Computed values

TiO2-II was studied in HSE06, on the structure from r2SCANh, of the electrons alone, at long wavelengths, where its n_HSE06 equals 2.431 and its optical birefringence from the HSE06 hybrid functional equals 0.199. In experiments on TiO2 (phase not stated), the refractive index is 2.71 (polymorph). In experiments on TiO2 (rutile, P42/mnm), the size of the birefringence is 0.287 (visible). Within HSE06, on the structure from r2SCANh, of the electrons alone, at long wavelengths, NaCaTiTaO6 (Pc) is found to have a n_HSE06 of 2.163 and an optical birefringence from the HSE06 hybrid functional of 0.035. Within HSE06, on the structure from r2SCAN+rVV10, of the electrons alone, at long wavelengths, orthorhombic Bi2SiO5 (No. 36) is found to have a n_HSE06 of 2.104 and an optical birefringence from the HSE06 hybrid functional of 0.135. Within HSE06, on the structure from r2SCAN, of the electrons alone, at long wavelengths, Sr2La2O5 (No. 64) is found to have a n_HSE06 of 2.000 and an optical birefringence from the HSE06 hybrid functional of 0.059. Within HSE06, on the structure from r2SCANh, of the electrons alone, at long wavelengths, Cu2ZnSiSe3S (No. 8) is found to have a n_HSE06 of 2.605 and an optical birefringence from the HSE06 hybrid functional of 0.081. Within HSE06, on the structure from HSEsol, of the electrons alone, at long wavelengths, SnMoO4 (No. 109) is found to have a n_HSE06 of 2.552 and an optical birefringence from the HSE06 hybrid functional of 0.203. MnTeO3 (No. 62) was studied in HSE06, on the structure from r2SCAN+U, of the electrons alone, at long wavelengths, where its n_HSE06 equals 2.117 and its optical birefringence from the HSE06 hybrid functional equals 0.137. Within HSE06, on the structure from r2SCANh, of the electrons alone, at long wavelengths, LuZnGaO4 (No. 160) is found to have a n_HSE06 of 1.912 and an optical birefringence from the HSE06 hybrid functional of 0.016. Ca(N3)2 (No. 70) was studied in HSE06, on the structure from r2SCANh, of the electrons alone, at long wavelengths, where its n_HSE06 equals 1.713 and its optical birefringence from the HSE06 hybrid functional equals 0.377. CuZn2GaTe4 (No. 121) was studied in HSE06, on the structure from r2SCANh, of the electrons alone, at long wavelengths, where its n_HSE06 equals 2.877 and its optical birefringence from the HSE06 hybrid functional equals 0.010. MgZn2Se3 (No. 9) was studied in HSE06, on the structure from r2SCANh, of the electrons alone, at long wavelengths, where its n_HSE06 equals 2.317 and its optical birefringence from the HSE06 hybrid functional equals 0.008. SrSi6N8 (No. 44) was studied in HSE06, on the structure from r2SCAN, of the electrons alone, at long wavelengths, where its n_HSE06 equals 2.046 and its optical birefringence from the HSE06 hybrid functional equals 0.051.